With optB88-vdW, we obtain for the copper zinc germanide CuZn<sub>2</sub>Ge (Pmm2, #25) a formation energy of 0.13 eV/atom.
Calculations on As1 Ir2 Sb1 Se2 (P2<sub>1</sub>, #4) (uniaxial strain ∥ [001]: -1.5%) with hybrid DFT (HSE06) yield a calculated band gap of 1.75 eV.
Calculations on intermetallic Sc<sub>3</sub>Ru<sub>2</sub>Pt (P4/mmm, #123) with hybrid DFT (HSE06) yield a volume of 16.6 Å³/atom.
With evGW@r²SCAN, we obtain for zinc metasilicate (R3c, #161) a calculated smallest direct gap of 7.109 eV.
With HSE06+D3, we obtain for C3 I1 N1 (P2<sub>1</sub>/m, #11) (remark: without LO-TO splitting) a highest zone-center phonon frequency of 2377 cm-1.
Calculations on Ag2 Cs1 K1 S4 Zr1 (P2, #3) with DFT (r2SCAN) yield a density of 3.948 g/cm³, a mean distance to the nearest neighbour of 2.699 Å, a lattice constant a of 6.130 Å, a lattice constant b of 6.101 Å, a lattice constant c of 7.327 Å and a β of the conventional cell of 111.2 °.
With DFT (PBEsol), we obtain for calcium indium oxide (Fd-3m, #227) (using the CaY<sub>2</sub>O<sub>4</sub> cell parameters) a static dielectric constant of 12.0.
Calculations on TaAgNiCu (I-4m2) with DFT (PBEsol) yield a formation energy of 0.18 eV/atom.
With DFT (PBEsol), we obtain for the lead mercury tin selenide Pb<sub>2</sub>HgSnSe<sub>4</sub> (P2/m, #10) (remark: without LO-TO splitting) a highest zone-center phonon frequency of 146 cm-1.
With DFT (PBEsol), we obtain for monoclinic hafnium(IV) oxide (uniaxial strain ∥ [001]: +2%) a lowest optical phonon at the zone centre (negative if imaginary) of 105.3 cm⁻¹, a mean lattice thermal conductivity at 300 K of 11.59 W/(m K) and a mean lattice thermal conductivity at 300 K with a single isotope of each element of 11.63 W/(m K). In the lab, unstrained HfO2 (monoclinic, P21/c) shows a thermal conductivity of 1.14 W/(m K).
Calculations on intermetallic W<sub>3</sub>Mo<sub>3</sub>Pt<sub>2</sub> (P-4m2, #115) with EAM (force field) yield a volume of 16.9 Å³/atom.
With PET-MAD-S 1.6+D3(BJ) (machine-learned potential), we obtain for La3CuSnSe7 (P63, No. 173) ([11-20] axis strained uniaxially by -1.5%) a volume of 25.8 Å³/atom.
With DFT (r2SCAN), we obtain for Ba2MoZnN (P4/mmm) (remark: doubtful) a volume of 27.4 Å³/atom.
Calculations on RuCuAl (P4/nmm) with MS-B86bl yield a formation energy of -0.31 eV/atom.
With DFT (PBEsol), we obtain for the cesium thallium indium iodide CsTlIn<sub>2</sub>I<sub>4</sub> (P2/m, #10) (uniaxial strain ∥ [010]: -0.5%) a volume of 43.7 Å³/atom.
With DFT (PBEsol), we obtain for intermetallic Ti<sub>6</sub>NbMo<sub>2</sub>Ni<sub>3</sub> (Cmmm, #65) (remark: doubtful: it relaxed to a cell whose proportions differ from the given one's by over 8%) a volume of 14.5 Å³/atom.